RPBE run on NiZnSb (F-43m), (111) surface (remark: on the Zn side of (111), nearest to Ni) finished: dissociative chemisorption energy of CH4 with fragments on neighbouring sites at the RPBE level = 1.26 eV